DFT results

hexagonal AlMnNb (P63/mmc) by PBEsol+DMFT -> theoretical Eg 0.0 eV
monoclinic ordered In0.75Ga0.25S (Cm), -2% isotropic strain within the (100) plane by PET-OMat-S+D3(BJ) (machine-learned potential) -> strain energy 6.265 meV atom⁻¹, average of the two in-plane principal stresses (tension taken as positive) -2.094 GPa
tetragonal MgLi2SiS4 (I-4), +2% isotropic strain within the (001) plane by PET-MAD-S 1.6 (machine-learned potential) -> strain energy 1.906 meV atom⁻¹, average of the two in-plane principal stresses (tension taken as positive) 0.733 GPa
Lu2O (P-3m1) by BLYP -> lowest zone-center optical phonon frequency (negative if imaginary) 72.10 cm^-1